Calculated properties

[HSE06-D3(BJ)//r2SCAN+rVV10 with a CCSD(T) cluster correction] Si(110) with a monolayer of H (one on each outermost Si atom), etch step (*Si)(*SiH)Si(OH)2 + HF(g) → (*Si)SiF(OH)2 + *SiH2 (HF breaking the Si-Si chain bond; once the site has reacted with 1 H2O), 1.25 nm² cell (remark: not checked against measurements): adsorption energy before reaction (negative if bound) = -0.46 eV, reaction energy (from the separated reactants to the product) = -0.57 eV